DFT results

Within r2SCAN, CdSnAsSb (R3m) is found to have a DOS near E_F (about ±0.2 eV) of 0.038 states/eV per atom.
TaRu3Al2 (Cmmm) was studied in WC, where its DOS near E_F (about ±0.2 eV) equals 0.352 states/eV per atom.
Hf3Ru3BP2 (P-62m) was studied in r²SCAN+SOC, where its DOS near E_F (about ±0.2 eV) equals 0.380 states/eV per atom.
Within PBEsol+U, cubic BaFeO3 (Pm-3m) (at 6 GPa) is found to have a DOS near E_F (about ±0.2 eV) of 0.379 states/eV per atom, a spin polarization ratio near the Fermi energy of 20.72 % and a largest local magnetic moment (spin contribution) of 3.952 μ_B.
Ru2Al3 (I4/mmm) was studied in MS2, where its DOS near E_F (about ±0.2 eV) equals 0.239 states/eV per atom.
Within HSE06, SrMgAu2In2 (P-3m1) is found to have a DOS near E_F (about ±0.2 eV) of 0.314 states/eV per atom.
Within PBEsol, LaIrAl6 (P4/mmm) is found to have a DOS near E_F (about ±0.2 eV) of 0.362 states/eV per atom, a Voigt–Reuss–Hill shear modulus of 52.92 GPa, a polycrystalline Young's modulus (Hill) of 134.2 GPa, a C11 of 170.0 GPa, a C12 of 55.27 GPa and a C13 of 64.74 GPa.
Within rMS-RPBEl, PtCu (Pmmn) (with the lattice vectors of PtPd) is found to have a DOS near E_F (about ±0.2 eV) of 0.964 states/eV per atom and a ⟨v_F⟩ of 3.325 10⁵ m/s.
Within PBEsol, La3CAs (Pm-3m) (on the lattice of La3CSb) is found to have a DOS near E_F (about ±0.2 eV) of 0.752 states/eV per atom, a direction-averaged Drude plasma frequency of 4.280 eV and a ⟨ρλ⟩ (orientational average) of 13.77 10⁻¹⁶ Ω m².
La2NiSi3 (Pmm2) (with the lattice vectors of Sr2NiSi3) was studied in LDA, where its DOS near E_F (about ±0.2 eV) equals 0.582 states/eV per atom.
V3Al (P4/mmm) (-1.6% biaxial strain in the (100) plane) was studied in LDA, where its DOS near E_F (about ±0.2 eV) equals 0.789 states/eV per atom and its ⟨v_F⟩ equals 2.622 10⁵ m/s.
Within HSE06, Al5N2As3 (Imm2) (on the lattice of Ga5N2As3) is found to have a DOS near E_F (about ±0.2 eV) of 0.021 states/eV per atom.
Within HSE06, Ba2N2F (C2/c) (ε_biax = -1% in the (001) plane) (remark: doubtful: a missing or small moment may come from starting with too little spin, or none) is found to have a DOS near E_F (about ±0.2 eV) of 0.130 states/eV per atom.
ZnInF6 (R-3) (shear strain of +3.6% between the [0001] and [1-100] directions) was studied in HSE06, where its DOS near E_F (about ±0.2 eV) equals 0.373 states/eV per atom, its E_strain equals 1.685 meV/atom and its τ_shear equals 1.102 GPa.
CoPt8 (I4/mmm) (10 GPa) was studied in mBEEF, where its DOS near E_F (about ±0.2 eV) equals 1.006 states/eV per atom, its spin polarization ratio near the Fermi energy equals -15.21 % and its largest local magnetic moment (spin contribution) equals 2.297 μ_B.
Within MS-B86bl, NbSn2S2Se4 (P3m1) is found to have a DOS near E_F (about ±0.2 eV) of 0.320 states/eV per atom.
Within WC+SOC, Ba2Rh (Fm-3m) (with the lattice vectors of Sr2Rh) is found to have a DOS near E_F (about ±0.2 eV) of 0.719 states/eV per atom and a ⟨v_F⟩ of 4.511 10⁵ m/s.
Within HSE06, BaMgAuAg (R3m) is found to have a DOS near E_F (about ±0.2 eV) of 0.443 states/eV per atom and a ⟨v_F⟩ of 7.065 10⁵ m/s.
Within PBEsol, ZnRhF6 (R-3) (+1.6% biaxial strain in the (0001) plane) is found to have a DOS near E_F (about ±0.2 eV) of 0.839 states/eV per atom, a spin polarization ratio near the Fermi energy of -95.41 %, a largest local magnetic moment (spin contribution) of 0.573 μ_B, an E_strain of 0.772 meV/atom and a mean in-plane normal stress in the tension-positive convention of 0.577 GPa.
Within HSE06, Ru5Ge (P-3m1) (with the lattice vectors of Fe5Ge) is found to have a DOS near E_F (about ±0.2 eV) of 0.747 states/eV per atom.
Within r2SCAN, WPtS2Se2 (C2/m) is found to have a DOS near E_F (about ±0.2 eV) of 0.427 states/eV per atom.
PtAg (R-3m) (with the lattice vectors of PtPd) was studied in TASK, where its DOS near E_F (about ±0.2 eV) equals 0.333 states/eV per atom and its ⟨v_F⟩ equals 9.780 10⁵ m/s.
ZrMoSe2Te2 (P2/m) was studied in revTPSS, where its DOS near E_F (about ±0.2 eV) equals 0.599 states/eV per atom, its spin polarization ratio near the Fermi energy equals -6.79 % and its largest local magnetic moment (spin contribution) equals 0.581 μ_B.
Within PBEsol, LaZn4Pd (F-43m) is found to have a DOS near E_F (about ±0.2 eV) of 0.595 states/eV per atom, a direction-averaged Drude plasma frequency of 4.448 eV and a ⟨ρλ⟩ (orientational average) of 12.09 10⁻¹⁶ Ω m².
CaIrMnSi2 (I-4m2) was studied in PBEsol+SOC, where its DOS near E_F (about ±0.2 eV) equals 0.404 states/eV per atom, its largest local magnetic moment (spin contribution) equals 2.511 μ_B and its maximum absolute m_orb over all atomic sites equals 0.078 μ_B.
Within LDA, CGeSi6 (Amm2) is found to have a DOS near E_F (about ±0.2 eV) of 0.099 states/eV per atom.
Mn2AlGe (I4mm) was studied in LDA, where its DOS near E_F (about ±0.2 eV) equals 0.618 states/eV per atom and its ⟨v_F⟩ equals 2.085 10⁵ m/s.
Si3C2 (Cm) (ε_biax = -1.6% in the (001) plane) was studied in GFN1-xTB (tight binding), where its DOS near E_F (about ±0.2 eV) equals 0.226 states/eV per atom, its E_strain equals 3.828 meV/atom and its mean in-plane normal stress in the tension-positive convention equals -3.038 GPa.
Within PBEsol, V2NiSi2 (Immm) is found to have a DOS near E_F (about ±0.2 eV) of 0.516 states/eV per atom.
ZrRuNiAl (F-43m) was studied in r2SCAN, where its DOS near E_F (about ±0.2 eV) equals 0.665 states/eV per atom, its ⟨v_F⟩ equals 3.889 10⁵ m/s, its Voigt–Reuss–Hill shear modulus equals 50.41 GPa, its polycrystalline Young's modulus (Hill) equals 138.5 GPa, its C11 equals 212.8 GPa and its C12 equals 167.0 GPa.
Within vdW-DF3-opt2, Sc3RuAg2 (P4/mmm) (-1% uniaxial strain along [001]) is found to have a DOS near E_F (about ±0.2 eV) of 0.666 states/eV per atom, an E_strain of 0.400 meV/atom and an axial stress under uniaxial loading (tensile positive) of -0.853 GPa.
Within SCAN+rVV10, rutile-type iridium(IV) oxide (shear strain of +2.25% between the [100] and [001] directions) is found to have a DOS near E_F (about ±0.2 eV) of 0.471 states/eV per atom, an E_strain of 1.862 meV/atom and a τ_shear of 2.685 GPa.